Sr12Mn6O23 (#2) by r2SCAN+U -> calculated bandgap energy 0.83 eV
LaRhN (#131) by r²SCAN -> ε2^inter(0.5 eV) 17, ε2^inter(0.75 eV) 29, ε2^inter(1 eV) 22, ε2^inter(1.25 eV) 17, ε2^inter(1.5 eV) 19, ε2^inter(2 eV) 17
Y2Pt2Sn (#65) by r²SCAN -> yttrium 4d density of states at the Fermi energy per eV per yttrium atom 0.52, platinum 5d density of states at the Fermi energy per eV per platinum atom 0.18, tin 5s density of states at the Fermi energy per eV per tin atom 0.041, tin 5p density of states at the Fermi energy per eV per tin atom 0.58
Mn3ZnGa2 (#123) by r2SCAN + spin-orbit coupling -> orbital magnetic moment of zinc with spins along c -0.001 μB, orbital magnetic moment of zinc with spins along the a axis -0.002 μB